Simulation summary

Within r2SCAN molecular dynamics, the recoil ejection of OH from the surface of aminated monoclinic HfO2(001), with 3.8 bridging NH2 and 3.8 bridging OH per nm² (kick along the outward normal to the group OH as a whole, which has 2 O-Hf bonds to the surface and whose O lies 1.69 Å below the highest atom, 1.06 nm² cell at 0 K, one trajectory after a recoil of 8.422 eV) is found to have a magnetic moment summed over the atomic spheres of the OH at 5.57 fs of 0.00 μ_B, a magnetic moment summed over the atomic spheres of the OH at 11.5 fs of 0.00 μ_B, a magnetic moment summed over the atomic spheres of the OH at 18.05 fs of 0.00 μ_B, a magnetic moment summed over the atomic spheres of the OH at 24.18 fs of 0.00 μ_B, a magnetic moment summed over the atomic spheres of the OH at 32.19 fs of 0.00 μ_B and a magnetic moment summed over the atomic spheres of the OH at 41.8 fs of 0.00 μ_B.
The recoil ejection of OH from the surface of amorphous Si2N2O with 1.7 NH2, 3.4 OH and 3.4 NH per nm² (kick along the outward normal to the group OH as a whole, which has 1 O-Si bond to the surface and whose O lies 1.02 Å below the highest atom, 1.18 nm² cell at 0 K, one trajectory after a recoil of 7.624 eV) was studied in r2SCAN molecular dynamics (remark: a learned potential made the glass), where its magnetic moment summed over the atomic spheres of the OH at 5.84 fs equals 0.00 μ_B, its magnetic moment summed over the atomic spheres of the OH at 12.97 fs equals 0.00 μ_B, its magnetic moment summed over the atomic spheres of the OH at 20.83 fs equals 0.00 μ_B, its magnetic moment summed over the atomic spheres of the OH at 31.49 fs equals 0.52 μ_B, its magnetic moment summed over the atomic spheres of the OH at 44.96 fs equals 0.62 μ_B and its magnetic moment summed over the atomic spheres of the OH at 62.96 fs equals 0.65 μ_B.
Within r2SCAN molecular dynamics, the recoil ejection of OH from the surface of Si0.5Ge0.5(100), with OH on each dimer's Si and H on its Ge, on alternate sides of the row (kick along the outward normal to the group OH as a whole, which has 1 O-Si bond to the surface and whose O lies 0.57 Å below the highest atom, 1.22 nm² cell at 0 K, one trajectory after a recoil of 5.792 eV) is found to have a magnetic moment summed over the atomic spheres of the OH at 6.97 fs of 0.00 μ_B, a magnetic moment summed over the atomic spheres of the OH at 15.38 fs of 0.00 μ_B, a magnetic moment summed over the atomic spheres of the OH at 25.88 fs of 0.41 μ_B, a magnetic moment summed over the atomic spheres of the OH at 40.88 fs of 0.59 μ_B and a magnetic moment summed over the atomic spheres of the OH at 58.88 fs of 0.66 μ_B.